First-principles data

Formula, Symmetry, System, Method, GGA-PBEsol bandgap E_g [eV]
Ag4Ru4O13, P2/c, compare: elements, PBEsol, 0.00
Zr9N11, P2/m, compare: mixture, PBEsol, 0.00
Si₄N₅, C2/m, compare: mixture, PBEsol, 2.74
Ca6PtGa2, P-62m, compare: mixture, PBEsol, 0.00